Simulation summary

With transition-state theory on rev-vdW-DF2//r²SCAN+rVV10, we obtain for HfCl4 adsorbed on a full inhibitor layer of butanethiol (bound by BuSH + OH* → C4H9S* + H2O; 3.3 per nm²) on non-crystalline HfO₂ with 6.7 surface OH groups per square nanometer (A = 1.19 nm² per cell) (remark: not checked against measurements; one patch of a glass that a learned potential made; with estimated vibrations) an activation energy for molecular desorption from the Arrhenius equation at 250 °C of 1.22 eV, a log10 k_des (k_des in s⁻¹) for desorption of the intact molecule at 150 °C of 3.7, a log10 k_des (k_des in s⁻¹) for desorption of the intact molecule at 250 °C of 6.5 and a log10 k_des (k_des in s⁻¹) for desorption of the intact molecule at 350 °C of 8.3. Calculations on AlN(10-10), with one NH2 on each top Al and one H on each top N, after adsorbing 1.1 HF per nm² (surface area of 0.93 nm² per cell) with HSE06//r²SCAN+rVV10 yield a valence-band maximum (VBM) of the upper half-slab on the absolute vacuum scale of -5.80 eV and a lowest empty level of the top half of the slab, measured from vacuum of -0.89 eV. With DFT (r2SCAN), we obtain for an O atom (of a hydroxyl; neighbours Ga at 2.00 Å (which has 5 O), In at 2.17 Å (6 O); H at 0.987 Å; 0.99 Å from the defect) at interstitial H (charge -1; as a hydroxyl; nearest metals Ga at 2.4 Å, In at 2.5 Å, In at 2.8 Å, In at 3.2 Å and Zn at 3.3 Å) in non-crystalline InGaZnO₄ formed by cooling at 3 kelvin per picosecond (remark: such values missed their lab check; a learned potential made the glass; it may ionize in a larger cell; metals trap two of the electrons, and in HSE06 such forms are almost never as stable as charge +1; includes a lasting rearrangement of the glass; the sign means little, as η is near 1) a C_Q (e²qQ/h) of ¹⁷O of 5.06 MHz and an asymmetry parameter η of the electric field gradient tensor of 0.97. Calculations on solid Cu4(C3F5O2)4 (C3F5O2 has SMILES O=C([O-])C(F)(F)C(F)(F)F) (molecular crystal, space group P-1, 2 formula units per primitive cell, an ordered model of a disordered crystal) with PBE0-D4//rev-vdW-DF2 (remark: the same calculation in rev-vdW-DF2 missed its lab check on differences between like compounds; melting and decomposition are ignored; this method overstates metal-organics' vapor pressures, on average over tenfold; the crystal's bond lengths may be wrong, to judge by measurements; a very soft mode may overstate the entropy and pressure) yield a base-10 logarithm of the vapor pressure in Pa at 25 °C of -5.1, a base-10 logarithm of the vapor pressure in Pa at 100 °C of 0.0, a base-10 logarithm of the vapor pressure in Pa at 150 °C of 2.4, a base-10 logarithm of the vapor pressure in Pa at 200 °C of 4.3 and a temperature giving 1 Torr saturation vapor pressure over the solid of 416 K. With PBEsol on HSE06 geometries, we obtain for substitutional carbon neighboring an interstitial carbon atom (C_{Si}–Cᵢ) in c-Si (charge 0, spin 1, about D2d symmetry, nucleus: C with 1 C at 1.42 Å and 2 Si at 1.90 Å, part of the defect and with the most spin, mean of 2 alike) an A_iso(¹³C) of 13.7 MHz, a dipolar part of the ¹³C hyperfine interaction, (A∥ − A_iso)/2 of 19.6 MHz and an integrated spin magnetization in the atom's Voronoi volume of 0.470 electrons. Calculations on the reaction [C4H9S]* + MoO2Cl2 → Cl* + [C4H9S]MoO2Cl at a full inhibitor layer of butanethiol (bound by BuSH + OH* → C4H9S* + H2O; 4.1 per nm²), less one molecule per cell, on OH-terminated a-MoO₃ (4.1 OH/nm²) as a model for molybdenum native oxide (A = 1.46 nm² per cell) with HSE06-D3(BJ)//r²SCAN+rVV10 (remark: not checked against measurements; in the adsorbed product the ligand only bridges to the surface; one patch of a glass that a learned potential made) yield a ΔE_r for forming the adsorbed products from the non-interacting reactants of 0.17 eV. With DFT (PBEsol), we obtain for an isolated Ru adatom on Mo(110) with 25% Co in the top layer (remark: the added element's arrangement is assumed) a closest Co separation at the energetically most favourable adsorption site of 2.34 angstrom, a Δz from the clean surface's topmost atom, at the most stable binding site of 1.47 angstrom, a Bader charge in the ground-state adsorption site of -0.49 e and a magnitude of the adatom's Hirshfeld magnetic moment (spin only) at the lowest-energy site of 0.14 μ_B. Calculations on MoCl₅ on Mo₃Si(110) with Si termination and an I precoverage of 5.2 per nm² (in-plane cell area 1.35 nm²) with rev-vdW-DF2 (remark: this method missed its lab check on clean surfaces; an adsorbed state may be short-lived; it may split as it lands; it binds differently on the clean surface) yield a ΔE_ads relative to the clean surface (positive = weaker adsorption) of 1.99 eV. Calculations on Cl in place of one Sc atom 2.6 Å below the Al/Sc-terminated Al3Sc(111) surface (Cl relaxes off the site) with RPBE on rescaled rev-vdW-DF2 geometries (remark: the same calculation in rev-vdW-DF2 missed its lab check on pure metals) yield a formation energy of substitutional Cl on the Sc site relative to HCl(g) − 1/2 H₂(g) and Sc(s) of 3.43 eV and a ΔE_seg (this site minus the equivalent site at 4.9 Å depth) of -1.11 eV. Calculations on Bi(C₂H₃N₃)(H₂O)₇³⁺ (aq) (square antiprismatic, singlet, ligand bound by 1 ring N, protonated at ring N; ligand, in any protonation state: 1,2,4-triazole) with B3LYP-D4/C-PCM with 12 explicit outer waters yield a Bi–N(ligand ring) bond length (mean) of 2.569 angstrom, a mean Bi–O(water) bond distance of 2.541 angstrom, a hydrogen-bond number N_HB (donor: solute, acceptor: outer waters) of 13 and a number of HOH···solute hydrogen bonds from the outer waters of 5. With r²SCAN+rVV10//rev-vdW-DF2, we obtain for TiCpCl2 adsorbed on Si-terminated C54-TiSi2(111) (remark: the same calculation in rev-vdW-DF2 missed its lab check) a formation energy ΔE_f with respect to solid titanium and gaseous CH₄, HCl and H₂ of 1.74 eV. With rev-vdW-DF2, we obtain for rock-salt ScN (Fm3̄m, No. 225) (remark: not checked against measurements) a ΔH_f(298 K) from Sc(s) and N₂(g, 1 bar), harmonic approximation of -2.108 eV/atom. Calculations on Bi-substituted 3C-SiC (F-43m) at a doping level of 1.5×10²¹ atoms/cm³ (3.12% of C lattice positions) (periodically doped with neutral impurities, r2SCAN cell parameters from before doping, excluding SOC) with LAK on r²SCAN geometries (remark: the same calculation in HSE06 missed its lab check; the mass is rough, as the band is strongly mixed) yield a conduction-electron optical mass m_opt of 0.361 m_e and an unscreened plasma frequency of 2.40 eV. With DD-r²SCAN, we obtain for interstitial W in 4H-SiC (P63mc) (net spin 1 μB at charge +1 and 0 μB at charge 0) (remark: from an extrapolated curve; such barriers missed their lab check, and real ones can be far lower) a height of the crossing point above the initial-state minimum in the configuration coordinate diagram, hole capture at q = 0 of 1.93 eV. Calculations on monoclinic (P21/c) ZrO2 with N on 3.12% of the anion sites and F on 3.12% of the anion sites (σ = 0, Zr₃₂O₆₀N₂F₂ supercell) with DFT (LDA) (remark: not checked against measurements) yield a shortest lattice parameter of the pseudocubic cell of 5.104 angstrom, an intermediate edge length of the pseudocubic cell of 5.175 angstrom and a long-axis lattice parameter of the pseudocubic cell of 5.258 angstrom. With r²SCAN+rVV10, we obtain for the reaction Mo(C6H6)2 → C12H11Mo* + H* (by C-H scission) at a full inhibitor layer of acetylacetone (enol) (bound by Hacac → C5H7O2* + ½ H2; 2.7 per nm²) on bare W(110) surface (A = 1.48 nm² per cell) (remark: not checked against measurements; a structure isn't fully relaxed) a ΔE_r for forming the adsorbed products from the non-interacting reactants of 1.98 eV.